[PET-OMat-S (machine-learned potential)] In2AlP2As (P3m1), at 3 GPa: atomic volume = 24.3 A^3/atom
[DFT-PBEsol] ordered In1.5Al0.5O3 (R3, rhombohedral), ε_biax = +0.5% in the (11-20) plane: atomic volume = 11.6 A^3/atom